{"compound": "orthorhombic Ag3MoRu3W", "space_group": "#38", "method": "r2SCAN", "ΔHf [eV per atom]": 0.44}
{"compound": "BaPb3Se4", "space_group": "Cmmm", "method": "LDA", "ΔHf [eV per atom]": -0.91}
{"compound": "trigonal F6GeInNa", "space_group": "#149", "method": "PET-MAD-S 1.6 (machine-learned potential)", "ΔHf [eV per atom]": -2.63}
{"compound": "YScGa2N4", "space_group": "P4/mmm", "method": "r2SCAN", "ΔHf [eV per atom]": -0.90}
{"compound": "tetragonal K2Se4TaTl", "space_group": "#121", "method": "MACE-MPA-0 (machine-learned potential)", "ΔHf [eV per atom]": -0.96}
{"compound": "cubic Ba3Ge4Mg5", "space_group": "#215", "method": "PET-OMAD-S (machine-learned potential)", "ΔHf [eV per atom]": -0.28}
{"compound": "Hf4InAl", "space_group": "P-6m2", "method": "HSE06", "ΔHf [eV per atom]": -0.21}
{"compound": "tetragonal CuGaMg4", "space_group": "#97", "method": "PBEsol", "ΔHf [eV per atom]": -0.11}